Crystal	Method	Result
I4/mmm Bi2O2Te(101) on Fd-3m Si(111)	r2SCAN+rVV10	shortest distance across 1.67 Å
tetragonal NbPd3(001)/cubic Cu3NbSe4(110) interface, fit 2	r2SCAN+rVV10	shortest distance across 2.46 Å; interface dipole -0.659 eV
trigonal Er2O2Se(01-11)/cubic Si(100) interface	r2SCAN+rVV10	shortest distance across 1.73 Å
bcc Mo(110)/rhombohedral RbNdO2(10-14) interface	r2SCAN+rVV10	shortest distance across 1.99 Å; interface dipole 3.78 eV
face-centered cubic Ag(111)/orthorhombic ScAlN2(110) [wurtzite (10-10)] interface, fit 4	r2SCAN+rVV10	shortest distance across 2.27 Å; interface dipole 1.34 eV
P-3m1 PtTe2(0001) on P63/mmc WS2(0001)	r2SCAN+rVV10	shortest distance across 3.49 Å; interface dipole -0.0366 eV
orthorhombic SrSn(001)/hexagonal MoS2(0001) interface, fit 2	r2SCAN+rVV10	shortest distance across 2.95 Å; interface dipole -1.15 eV
cubic YH2(110)/C-type Gd2O3(110) interface	r2SCAN+rVV10	shortest distance across 2.17 Å; interface dipole 0.591 eV
fcc Au(111)/trigonal CdAs2O6(10-10) interface	r2SCAN+rVV10	shortest distance across 2.45 Å; interface dipole -0.788 eV
orthorhombic SrZrO3(101)/cubic Si(100) interface	r2SCAN+rVV10	shortest distance across 1.69 Å; interface dipole -1.94 eV
rhombohedral CaCN2(01-12)/SiO2(110) (I-42d) interface	r2SCAN+rVV10	shortest distance across 1.75 Å
α-Ta(110)/rhombohedral LiNbO3(11-20) interface	r2SCAN+rVV10	shortest distance across 1.93 Å; interface dipole 0.757 eV
fcc Pd(111)/InSe(0001) (P-6m2) interface	r2SCAN+rVV10	shortest distance across 2.44 Å; interface dipole 0.644 eV
cubic YPt3(100)/cubic BaZrO3(100) interface	r2SCAN+rVV10	shortest distance across 2.62 Å; interface dipole 0.931 eV
orthorhombic ScSi(010)/tetragonal ZnSnAs2(110) interface	r2SCAN+rVV10	shortest distance across 2.60 Å; interface dipole -1.98 eV
orthorhombic Pd3Te2(110)/trigonal BaMg2As2(0001) interface	r2SCAN+rVV10	shortest distance across 2.50 Å; interface dipole 1.44 eV
Fm-3m LiF(100) on Fd-3m Si(111), fit 2	r2SCAN+rVV10	shortest distance across 1.80 Å
Fm-3m Ir(110) on F-43m BP(110)	r2SCAN+rVV10	shortest distance across 2.01 Å; interface dipole -0.552 eV
P63/mmc Re(10-11) on P2/c YTaO4(001)	r2SCAN+rVV10	shortest distance across 1.99 Å; interface dipole 0.794 eV
hexagonal WB2(0001)/tetragonal Cu2CdSiTe4(103) interface	r2SCAN+rVV10	shortest distance across 2.52 Å; interface dipole -0.0287 eV
I4/m Nb4N5(001) on Fm-3m PbSe(100)	r2SCAN+rVV10	shortest distance across 2.61 Å; interface dipole -0.454 eV
Pm-3m LaZn(110) on F-43m HoAuSn(110)	r2SCAN+rVV10	shortest distance across 2.60 Å; interface dipole -0.888 eV
cubic Ir(110)/cubic CdTe(110) interface	r2SCAN+rVV10	shortest distance across 2.64 Å; interface dipole 0.931 eV
hexagonal NiSb(10-11)/tetragonal BaWO4(001) interface	r2SCAN+rVV10	shortest distance across 1.94 Å; interface dipole 0.825 eV
P6/mmm LaZn5(10-10) on Pnma CaTiO3(010)	r2SCAN+rVV10	shortest distance across 2.14 Å; interface dipole -0.762 eV
P6/mmm MgB2(0001) on P-6m2 InSe(0001)	r2SCAN+rVV10	shortest distance across 2.44 Å; interface dipole -1.01 eV
orthorhombic TaNi3(001)/hexagonal BN(0001) interface	r2SCAN+rVV10	shortest distance across 2.11 Å; interface dipole 1.23 eV
cubic CoSi(110)/monoclinic Ga4GeO8(001) interface	r2SCAN+rVV10	shortest distance across 1.61 Å; interface dipole -0.462 eV
fcc Pt(100)/pyrochlore La2Sn2O7(100) interface	r2SCAN+rVV10	shortest distance across 1.94 Å
orthorhombic CrB(010)/rhombohedral CuAlO2(01-12) interface	r2SCAN+rVV10	shortest distance across 1.98 Å; interface dipole 0.598 eV
GaSe(0001) (P6_3/mmc)/cubic Si(111) interface	r2SCAN+rVV10	shortest distance across 3.39 Å
WC-type MoP(10-10)/cubic C(100) interface	r2SCAN+rVV10	shortest distance across 1.79 Å; interface dipole 0.0324 eV